Al3Zn5P4 (Cm) was studied in PBEsol (remark: doubtful), where its mixing energy relative to Al2P and Zn2P in the P-3m1 structure equals 5.583 meV atom⁻¹.